Computed values

tetragonal Mg3 Se4 Zn1 in #121 | AM05 | hole mass (harmonic mean over directions): 0.436 m_e
orthorhombic Se1 Sr4 Te3 in #65 | DFT-LDA | hole mass (harmonic mean over directions): 0.380 m_e
tetragonal Al1 Hf2 Pt2 Sb1 in #122 | DFT (PBEsol) | hole mass (harmonic mean over directions): 0.594 m_e
rhombohedral Ca1 Mg3 O8 in #148 | DFT (PBEsol) | hole mass (harmonic mean over directions): 1.646 m_e | energy of mixing from MgO2 and CaO2 in the Pa-3 structure: 12.21 meV/atom
triclinic Br1 F6 Hg1 P1 in #1, sheet, 1-layer-thick film | r2SCAN+D3(BJ) (remark: doubtful) | hole mass (harmonic mean over directions): 0.937 m_e
orthorhombic In1 Sb1 Te3 in #62, sheet, 1-layer-thick film | rVV10 | hole mass (harmonic mean over directions): 0.334 m_e
monoclinic Cd1 Fr1 I3 in #12 | DFT (r2SCAN) | hole mass (harmonic mean over directions): 0.979 m_e
orthorhombic Al3 As2 P1 in #36 | DFT (r2SCAN) | hole mass (harmonic mean over directions): 0.385 m_e
HfGeO4 in I41/amd | DFT-LDA | hole mass (harmonic mean over directions): 2.270 m_e
rhombohedral Bi2 Li4 Sr1 in #166 | DFT (PBEsol) | hole mass (harmonic mean over directions): 0.171 m_e | shear modulus (Hill average): 23.65 GPa | Young's modulus (Hill average): 55.63 GPa | elastic constant C11: 70.87 GPa | elastic constant C12: 11.69 GPa
monoclinic I6 Mg2 V1 in #12, sheet, 1-layer-thick film | DFT-LDA (remark: doubtful) | hole mass (harmonic mean over directions): 5.775 m_e
orthorhombic In1 N2 Sc1 in #26 | TASK | hole mass (harmonic mean over directions): 1.619 m_e